First-principles data

When a neutral missing selenium atom (V$_\text{Se}$) in rhombohedral ordered Sr$_{0.5}$Ca$_{0.5}$S$_{0.5}$Se$_{0.5}$ [R3m] (vs. pure elements, 28 atoms/cell) is calculated with MACE-MPA-0 (machine-learned potential), the defect formation energy is 4.55 eV.
When a neutral interstitial oxygen atom (O$_\text{i}$) in tetragonal ordered CaMg$_{0.5}$Zn$_{0.5}$Bi$_2$ [I$\bar{4}$m2] (vs. pure elements, 32 atoms/cell) is calculated with WC (remark: doubtful: it includes the strain energy of another functional's geometry), the defect formation energy is -3.21 eV.
When a neutral missing nitrogen atom (V$_\text{N}$) (next to 3 Sc and 3 Y) in monoclinic ordered YSc$_{2.5}$In$_{0.5}$N$_4$ [C2/m] (vs. pure elements, 32 atoms/cell) is calculated with hybrid DFT (HSE06) (remark: doubtful: it includes the strain energy of another functional's geometry), the defect formation energy is 3.94 eV.
When a neutral Ca interstitial in Ca2Ru2O7 [Imma] (44-atom cell, from the pure elements) is calculated with N12 (remark: doubtful: it includes the strain energy of another functional's geometry), the defect formation energy is -3.43 eV.
When neutral aluminum on the zirconium site (Al$_\text{Zr}$) (site 1 of 2) in monoclinic zinc aluminum zirconium nitride (Zn$_3$Al$_2$Zr$_3$N$_8$) [Cm] (vs. pure elements, 32 atoms/cell) is calculated with DFT (r2SCAN), the defect formation energy is 2.00 eV.
We ran PET-OMAD-S (machine-learned potential) on a neutral In interstitial in MgLa2InN [P4/mmm] (30-atom cell, from the pure elements) and found that its defect formation energy is 1.98 eV.
We ran DFT (LDA) on neutral tantalum on the aluminum site (Ta$_\text{Al}$) in tetragonal intermetallic TaPd$_6$Al [P4/mmm] (vs. pure elements, 32 atoms/cell) (remark: doubtful: it includes the strain energy of another functional's geometry) and found that its defect formation energy is 1.59 eV.
When neutral gold on the scandium site (Au$_\text{Sc}$) (14-fold site) in rhombohedral intermetallic Sc$_4$AuAg$_2$In [R$\bar{3}$m] (vs. pure elements, 32 atoms/cell) is calculated with AM05 (remark: doubtful: it includes the strain energy of another functional's geometry), the defect formation energy is 0.34 eV.